DFT results

At the PBE level, tetragonal Fe₂NiNO (I4mm, no. 107) shows a magnetic moment per atom of 1.38 μ_B/atom.